First-principles data

GGA-PBE predicts that ZrO2 (P42/nmc) (at 2.5 GPa) has a theoretical Eg of 4.03 eV. As measured, ZrO2 (tetragonal, P42/nmc) at ambient pressure has a band gap of 5.8 eV.
DFT-LDA predicts that zinc-blende Si0.5Ge0.5 (under biaxial strain of -2.4% in the (001) plane, other dimensions fixed) has a theoretical Eg of 0.33 eV. When Si0.5Ge0.5 (alloy, amorphous) is measured, the optical gap is 1.43 eV (film, hydrogenated a-Si,Ge:H, about 50 at.% Ge, magnetron sputtered, Tauc plot).